First-principles data

Calculations on a neutral S vacancy (site 2 of 3) in MoSTe in Cm (27-atom cell, from the pure elements) with MACE-MPA-0 (machine-learned potential) (remark: doubtful: it includes the strain energy of another functional's geometry) yield an E_form of 2.62 eV.